Relaxed structures from a DFT study of the gas-phase ligand exchange SnHCl3 + BH3 → SnH2Cl2 + BH2Cl

They can include metastable forms and fragments. Learned potentials proposed many of the starting structures.

The reactants' complex (1 B, 3 Cl, 4 H and 1 Sn atoms, singlet), relaxed in ωB97X-D3(BJ):
9
pbc="F F F"
Sn 0.472 0.279 -0.832
Cl 2.392 1.52 -0.639
Cl 1.042 -1.61 -1.975
Cl -0.959 1.614 -2.004
H -1.128 -0.647 -0.001
B -0.639 -0.353 1.118
H -1.279 0.543 1.587
H -0.473 -1.414 1.649
H 0.572 0.067 1.095
